First-principles data

| crystal | space group | theory | total magnetic moment per atom [μB/atom] |
|---|---|---|---|
| Ca$_{2}$CrPt$_{7}$P$_{3}$ | I$\bar{4}$m2 | r2SCAN | 0.0 |
| Ni$_{2}$PtGa | P4/mmm | r2SCAN | 0.2 |
| V(BF$_{4}$)$_{2}$ | C2/m | r2SCAN+U+rVV10 | 0.3 |
| Sc$_{4}$MoSi$_{3}$ | I4/mcm | r2SCAN | 0.0 |